First-principles data

Task: estimate the r2SCAN+rVV10 result for m-HfO₂ in P21/c with S replacing anions on 6.25% of anion sites (relaxed lattice, Hf₃₂O₆₀S₄ simulation cell).
Answer: β angle 98.6 deg and cell volume per cation 34.87 Å3

Task: estimate the r2SCAN+rVV10 result for monoclinic (P21/c) HfO2 with Lu on 6.25% of the cation sites and compensating vacancies on 1.56% of the O sites (clamped to the polar phase's (001) plane at -2% biaxial strain, in its own lowest orientation, one quasi-random Hf30Lu2O63 cell).
Answer: β angle 98.0 deg, cell volume per cation 33.47 Å3 and mean biaxial stress (tension positive) -9.9 GPa

Task: estimate the r2SCAN+rVV10 result for monoclinic (P21/c) Hf0.5Zr0.5O2 with Y on 9.38% of the cation sites and V on 9.38% of the cation sites (stress-free, one quasi-random Hf13Zr13Y3V3O64 cell).
Answer: β angle 98.3 deg and cell volume per cation 34.95 Å3

Q: What does r2SCAN+rVV10 give for monoclinic (P21/c) HfO2 with La on 3.12% of the cation sites and V on 3.12% of the cation sites (stress-free, one quasi-random Hf30LaVO64 cell)?
A: The β angle is 99.0 deg and the cell volume per cation is 34.39 Å3.